Calculated properties

Formula & Space group & System & Method & Remark & Result \\
\hline
solid Ga(NMe3)H3 & - & molecular crystal, space group R3 & rev-vdW-DF2 & - & crystal density 1.394 g cm⁻³; lattice constant a 9.097 Å; lattice constant c 6.575 Å; lowest zone-center optical phonon frequency 67 1/cm \\
wurtzite-phase GaN in which phosphorus occupies 4.17% of the anion positions & - & unstrained Ga$_{48}$P$_{2}$N$_{46}$ supercell & r²SCAN+rVV10 & - & calculated density 6.042 g cm⁻³; effective IR-active phonon frequency for E ⊥ c 546 1/cm; effective polar phonon frequency parallel to c 521 1/cm \\
polar Pca2₁ phase of ZrO$_{2}$ with 6.25 cat.% Ga and compensating vacancies on 1.56% of O sites & - & (001) film, in-plane biaxial strain -3%, a single quasi-random Zr$_{30}$Ga$_{2}$O$_{63}$ configuration & r²SCAN+rVV10 & - & calculated density 6.228 g cm⁻³; effective IR-active phonon frequency 302 1/cm \\
tetragonal tungsten disilicide & I4/mmm & Ge randomly substituted for Si, c = 3.2/100 per lattice site, or 5% relative to Si sites only & GGA-PBEsol & - & theoretical density 10.1 g cm⁻³; (V − V$_{perfect}$)/V$_{perfect}$ at equal number of lattice sites (uncertainty ≥ 0.5 pp) 0.6 % \\
cubic titanium nitride & Fm$\bar{3}$m & Si randomly substituted for Ti, c = 5.8/100 per lattice site, or 12% relative to Ti sites only & GGA-PBEsol & - & theoretical density 5.39 g cm⁻³; (V − V$_{perfect}$)/V$_{perfect}$ at equal number of lattice sites (uncertainty ≥ 0.5 pp) -1.5 % \\
6.25 cat% Y-doped polar orthorhombic ZrO$_{2}$ (Pca21) with charge-compensating vacancies on 1.56% of the oxygen sites and dopants sequentially filling neighboring cation layers perpendicular to the c axis & - & unstrained Zr$_{30}$Y$_{2}$O$_{63}$ supercell & r²SCAN+rVV10 & - & calculated density 5.947 g cm⁻³; effective IR-active phonon frequency 279 1/cm \\
amorphous W$_{50}$Si$_{20}$N$_{30}$ (a-W$_{50}$Si$_{20}$N$_{30}$) & - & NM calculation & PBEsol on rescaled r²SCAN cells & not checked against measurements; a learned potential made the glass & ρ$_{m}$ 13.18 g cm⁻³ \\
cubic cobalt disilicide & Fm$\bar{3}$m & B randomly substituted for Si, c = 2.9/100 per lattice site, or 4% relative to Si sites only & GGA-PBEsol & - & theoretical density 5.11 g cm⁻³; (V − V$_{perfect}$)/V$_{perfect}$ at equal number of lattice sites (uncertainty ≥ 0.5 pp) -1.7 % \\
polar orthorhombic HfO$_{2}$ whose cation sites are 12.5% Gd and 6.25% Ti, with 3.12% of the O sites vacant to compensate & - & zero external stress, random alloy modelled by one Hf$_{26}$Gd$_{4}$Ti$_{2}$O$_{62}$ SQS & r²SCAN+rVV10 & the polar phase is strongly distorted & calculated density 9.796 g cm⁻³; effective IR-active phonon frequency 287 1/cm \\
Y-substituted m-phase HfO$_{2}$ (P21/c) with an Y cation fraction of 12.5% and a compensating O-vacancy fraction of 3.12% & - & zero external stress, random alloy modelled by one Hf$_{28}$Y$_{4}$O$_{62}$ SQS & r²SCAN+rVV10 & - & calculated density 9.418 g cm⁻³; effective IR-active phonon frequency 336 1/cm \\
solid Mo(C6H9)(C5H5)(CO)2 (C6H9 has SMILES C1=CCCC[CH-]1) & - & molecular crystal, space group P21/c, 4 formula units per primitive cell, hypothetical packing copied from the Cr analogue & rev-vdW-DF2 & - & crystal density 1.739 g cm⁻³; unique-axis lattice constant 7.508 Å \\
polar orthorhombic HfO$_{2}$ whose cation sites are 12.5% Y and 6.25% Si, with 3.12% of the O sites vacant to compensate & - & zero external stress, random alloy modelled by one Hf$_{26}$Y$_{4}$Si$_{2}$O$_{62}$ SQS & r²SCAN+rVV10 & the polar phase is strongly distorted & calculated density 9.260 g cm⁻³; effective IR-active phonon frequency 262 1/cm \\
In-substituted m-phase HfO$_{2}$ (P21/c) with an In cation fraction of 18.8% and a compensating O-vacancy fraction of 4.69% & - & zero external stress, random alloy modelled by one Hf$_{26}$In$_{6}$O$_{61}$ SQS & r²SCAN+rVV10 & - & calculated density 9.432 g cm⁻³; effective IR-active phonon frequency 340 1/cm \\
tetragonal P42/nmc ZrO$_{2}$ with Sc substituting 6.25% of the cation sites and charge-compensating vacancies on 1.56% of the O sites & - & zero external stress, random alloy modelled by one Zr$_{30}$Sc$_{2}$O$_{63}$ SQS & r²SCAN+rVV10 & - & calculated density 5.961 g cm⁻³; effective IR-active phonon frequency 220 1/cm \\
cubic iridium & Fm$\bar{3}$m & C atoms randomly occupying interstitial sites, defect-to-lattice-site ratio 5.8:100 & GGA-PBEsol & - & theoretical density 22.0 g cm⁻³; (V − V$_{perfect}$)/V$_{perfect}$ at equal number of lattice sites (uncertainty ≥ 0.5 pp) 3.3 % \\
polar orthorhombic ZrO$_{2}$ whose cation sites are 6.25% Gd and 3.12% Ti, with 1.56% of the O sites vacant to compensate & - & zero external stress, random alloy modelled by one Zr$_{29}$Gd$_{2}$TiO$_{63}$ SQS & r²SCAN+rVV10 & - & calculated density 6.082 g cm⁻³; effective IR-active phonon frequency 285 1/cm \\